First-principles data

a 5-atom Ag cluster on α-cristobalite SiO2(101) with 2.4 OSiMe3 and 2.4 OH per nm², lowest form found, unreacted with the surface
functional: PBEsol
remark: the same calculation in r2SCAN+rVV10 missed its lab check; may include a change of the surface itself; an atom lies within the surface; a cluster changed between flat and heaped in this method; the flat form isn't level
excess energy per atom relative to the bulk metal: 1.51 eV
E_b = (E_slab + n E_atom − E_cluster/slab)/n: 1.58 eV
E_frag (3 + 2 atoms, fragments adsorbed): 1.45 eV

adsorbed Pd cluster of size n = 3 on Al(111), lowest form found, unreacted with the surface
functional: r2SCAN+rVV10
remark: this method missed its lab check; this method wrongly makes the bulk metal magnetic
excess energy per atom relative to the bulk metal: -0.31 eV

clean m-WO₃(001) surface with an adsorbed Mo_4 cluster, lowest form found, unreacted with the surface
functional: PBEsol
remark: the same calculation in r2SCAN+rVV10 missed its lab check; an atom lies within the surface
excess energy per atom relative to the bulk metal: 1.59 eV
E_b = (E_slab + n E_atom − E_cluster/slab)/n: 5.52 eV
E_frag (2 + 2 atoms, fragments adsorbed): 0.66 eV

6-atom Pd cluster on the β-Si₃N₄(101̄0) surface terminated by 4.5 NH₂ and 4.5 NH per nm², lowest form found, unreacted with the surface
functional: rev-vdW-DF2
remark: the same calculation in r2SCAN+rVV10 missed its lab check; an atom lies within the surface
excess energy per atom relative to the bulk metal: 1.49 eV
E_b = (E_slab + n E_atom − E_cluster/slab)/n: 2.54 eV
E_frag (4 + 2 atoms, fragments adsorbed): 1.87 eV
E_frag (3 + 3 atoms, fragments adsorbed): 2.14 eV